First-principles data

| crystal | system | theory | remark | E_B of occupied level 6 (numbered from the HOMO, degenerate levels grouped) [eV] |
|---|---|---|---|---|
| gaseous BH2F | name: fluoroborane | G0W0@ωB97X-D3(BJ)//ωB97X-D3(BJ) | not checked against measurements | 38.2 |